DFT results

Calculations on a barium–barium defect pair (BaHf–BaHf) in baddeleyite-type hafnium oxide (charge -1, spin 1/2, about C1 symmetry, nucleus: Hf with 7 O at 2.07 to 2.32 Å, 3.79 Å from the atom with the most spin) with HSE (remark: this charge is never the stable one; the isotropic part lacks core polarization) yield a ¹⁷⁷Hf Fermi contact hyperfine interaction of 11.3 MHz and an axial part (A∥ − A_iso)/2 of the ¹⁷⁷Hf hyperfine tensor of 3.97 MHz. Calculations on a lanthanum–hydrogen defect pair (La(Hf)–H(i)) in zircon-type hafnium silicate (charge +2, spin 1, about C1 symmetry, nucleus: Hf with 8 O at 2.03 to 2.30 Å, 2.09 Å from the atom with the most spin) with r2SCAN on HSE06 geometries (remark: the defect's images may have set the spin's place; the isotropic part lacks core polarization) yield a ¹⁷⁷Hf Fermi contact hyperfine interaction of -8.06 MHz and an axial part (A∥ − A_iso)/2 of the ¹⁷⁷Hf hyperfine tensor of -0.28 MHz.